According to DFT-r2SCAN, NiRhPt2 (space group Cmmm) has a principal component of the electric field gradient at the platinum site of -3.18 ×10²¹ V/m² and a Pt-site field-gradient asymmetry parameter of 0.94.
According to DFT-r2SCAN, IrNdSi3 (space group I4mm) has a principal component of the electric field gradient at the iridium site of -10.1 ×10²¹ V/m², an Ir-site field-gradient asymmetry parameter of 0.00, an Ir quadrupolar coupling magnitude of 199 MHz and a highest zero-field quadrupole resonance frequency of the Ir nuclei of 99.7 MHz.
At the DFT-r2SCAN level, In3Au2AgYCa2 (space group Amm2) shows a principal component of the electric field gradient at the gold site of 32.8 ×10²¹ V/m², an Au-site field-gradient asymmetry parameter of 0.15, an Au quadrupolar coupling magnitude of 434 MHz and a highest zero-field quadrupole resonance frequency of the Au nuclei of 218 MHz.
At the DFT-r2SCAN level, AgPt6Sb (space group Fm-3m) shows a principal component of the electric field gradient at the platinum site of 20.2 ×10²¹ V/m² and a Pt-site field-gradient asymmetry parameter of 0.01.
According to DFT-r2SCAN, AlIr2B2 (space group I4/mmm) has a principal component of the electric field gradient at the iridium site of -13.1 ×10²¹ V/m², an Ir-site field-gradient asymmetry parameter of 0.00, an Ir quadrupolar coupling magnitude of 259 MHz and a highest zero-field quadrupole resonance frequency of the Ir nuclei of 130 MHz.
According to r2SCAN+rVV10, Au2Sr5N2 (space group C2/m) has a principal component of the electric field gradient at the gold site of -11.0 ×10²¹ V/m², an Au-site field-gradient asymmetry parameter of 0.05, an Au quadrupolar coupling magnitude of 145 MHz and a highest zero-field quadrupole resonance frequency of the Au nuclei of 72.7 MHz.
At the DFT-r2SCAN level, AuCeGe (space group P63mc) shows a principal component of the electric field gradient at the gold site of 40.1 ×10²¹ V/m², an Au-site field-gradient asymmetry parameter of 0.00, an Au quadrupolar coupling magnitude of 530 MHz and a highest zero-field quadrupole resonance frequency of the Au nuclei of 265 MHz.
According to DFT-r2SCAN, IrMn4Zr5 (space group P4/mmm) has a principal component of the electric field gradient at the iridium site of 1.71 ×10²¹ V/m², an Ir-site field-gradient asymmetry parameter of 0.00, an Ir quadrupolar coupling magnitude of 33.8 MHz and a highest zero-field quadrupole resonance frequency of the Ir nuclei of 16.9 MHz.
At the DFT-r2SCAN level, IrRh3Ca2Si4 (space group P-4m2) shows a principal component of the electric field gradient at the iridium site of 18.1 ×10²¹ V/m² and an Ir-site field-gradient asymmetry parameter of 0.00.
At the DFT-r2SCAN level, GaAuTi2 (space group P4/mmm) shows a principal component of the electric field gradient at the gold site of -17.6 ×10²¹ V/m² and an Au-site field-gradient asymmetry parameter of 0.00.
According to r2SCAN+U, IrZnCu2O6 (space group P1) has a principal component of the electric field gradient at the iridium site of -6.63 ×10²¹ V/m² and an Ir-site field-gradient asymmetry parameter of 0.52.
At the DFT-r2SCAN level, Pd3PtIn2 (space group Cmmm) shows a principal component of the electric field gradient at the platinum site of -11.0 ×10²¹ V/m² and a Pt-site field-gradient asymmetry parameter of 0.28.
According to DFT-r2SCAN, Sr2IrInN (space group P4/mmm) has a principal component of the electric field gradient at the iridium site of -48.4 ×10²¹ V/m² and an Ir-site field-gradient asymmetry parameter of 0.00.
At the DFT-r2SCAN level, InPt2Ge (space group Pmmn) shows a principal component of the electric field gradient at the platinum site of -25.8 ×10²¹ V/m² and a Pt-site field-gradient asymmetry parameter of 0.02.
According to DFT-r2SCAN, Sn2AuPdLa (space group P21/m) has a principal component of the electric field gradient at the gold site of -3.88 ×10²¹ V/m², an Au-site field-gradient asymmetry parameter of 0.04, an Au quadrupolar coupling magnitude of 51.3 MHz and a highest zero-field quadrupole resonance frequency of the Au nuclei of 25.6 MHz.
At the r2SCAN+rVV10 level, HgBaI4 (space group I41/amd) shows a principal component of the electric field gradient at the mercury site of -9.27 ×10²¹ V/m² and a Hg-site field-gradient asymmetry parameter of 0.00.